Simulation summary

compound & symmetry & system & functional & computed energy band gap [eV] & observed \\
\hline
Sr5SSe4 & I4/mmm & (100) surface, 8.7 Å film & DFT (PBEsol) & 1.98 & - \\
P2S3 & Pmn21 & sheet, 4 layers & DFT-LDA & 2.27 & - \\
IrBi2 & C2/m & (001) surface, 11.7 Å film & DFT (PBEsol) & 0.00 & bulk IrBi2 (phase not stated): band gap 0 eV (a metal, no gap) \\
LaAu$_{2}$AgAl$_{2}$ & #164 & - & DFT (PBEsol) & 0.00 & - \\
LaY2ScO6 & Cm & (010) surface, 7.4 Å film & HSE06 hybrid DFT & 4.12 & - \\
Y$_{2}$ZrZn$_{3}$ & #164 & (10$\bar{1}$0) surface plane, 4.2 Å slab & HSE06 hybrid DFT & 0.00 & - \\
Cd$_{2}$HgSeTe$_{2}$ & #8 & - & N12-SX & 0.78 & - \\
MgPd5Zn2 & I4/mmm & (100) surface, 8.2 Å film & HSE06 hybrid DFT & 0.00 & - \\
Ga$_{2}$S$_{2}$Te & #166 & - & HSE06+D3(BJ) & 0.00 & - \\
ordered Ge$_{0.25}$Si$_{0.75}$ & #59 & - & HISS & 1.37 & - \\
Pb2TiZrO6 & Pmm2 & - & HISS+SOC & 3.65 & - \\
Sc$_{2}$O & #141 & (100) surface plane, 10.9 Å slab & DFT (PBEsol) & 0.00 & - \\
FePt4Pd & P4/mmm & (110) surface, 7.7 Å film & HSE06 hybrid DFT & 0.00 & - \\
ordered HfSb$_{0.25}$As$_{0.5}$P$_{0.25}$ & #187 & - & DFT (PBEsol) & 0.00 & - \\
CoNi$_{2}$ & #164 & (0001) surface plane, 6.0 Å slab & PBEsol+SOC & 0.00 & - \\
InSeF & #12 & 2D slab, layer count 1 & r2SCAN+D3(BJ) & 2.27 & - \\